PBE predicts that the (110) face of tetragonal Zr$_{4}$TaC$_{5}$ [I4/mmm] (9.2 Å thick) has a calculated bandgap energy of 0.00 eV.
PBE gives the (110) surface of zinc-blende GaN [F-43m] (6.4 Å film) an ionisation energy of 5.77 eV. When GaN (P63mc) is measured, the ionisation energy is 7.5 eV (p-type; sum of electron affinity and band gap).
PBEsol gives tetragonal LaYV$_{2}$O$_{8}$ [I$\bar{4}$m2] a calculated bandgap energy of 2.93 eV.
PBE+D3(BJ) predicts that the point defect v$_{\mathrm{Se}}^{0}$ in monoclinic HfSnS$_{2}$Se$_{2}$ [P2/m] (biaxially strained by +0.5% in the (100) plane, cell of 24 atoms) has an average DOS within approximately ±0.4 eV of the Fermi level of 0.127 states/eV per atom.